Calculated properties

| crystal | space group | method | remark | average DOS within approximately ±0.4 eV of the Fermi level [states/eV per atom] |
|---|---|---|---|---|
| VMo<sub>2</sub>NbSe<sub>8</sub> | P2/m | GGA-PBEsol | - | 0.704 |
| CuAu3Ag2In4Sn2 | Fmm2 | GGA-PBEsol | doubtful | 0.393 |
| Hf<sub>12</sub>Te<sub>3</sub>S | P1 | OFR2 | - | 0.668 |
| Sc3Hf2ZrRu3Ir3 | Imm2 | r2SCAN+SOC | - | 0.282 |